First-principles data

compound  case  theory  remark  energy of the activated complex relative to the reactant in the gas phase [eV]  E_TS(covered) − E_TS(clean), both relative to the gas phase [eV]
the reaction CH3OH* → CH3* + OH* on Ru(10-15) precovered with 2.2 tmm per nm²  1.35 nm² cell, tmm: trimethylenemethane  r2SCAN+rVV10//rev-vdW-DF2  the same calculation in rev-vdW-DF2 missed its lab check on clean surfaces' barriers; the layer has a lower arrangement that the search missed; counts from the reactant's rearranged layer; the search may have missed a lower arrangement of the layer  0.58  0.54